{"compound": "P42/mnm GeO2(101) on Pnma LaAsTe(100)", "method": "r2SCAN+rVV10 with HSE06 band edges", "VBO (GeO2 − LaAsTe) [eV]": -3.56, "CBO (GeO2 − LaAsTe) [eV]": -0.26}
{"compound": "ZnO2H2 (001) on a ScNbO4 (010) substrate", "method": "r2SCAN+rVV10 with HSE06 band edges", "VBO (ZnO2H2 − ScNbO4) [eV]": 0.21, "CBO (ZnO2H2 − ScNbO4) [eV]": -0.01}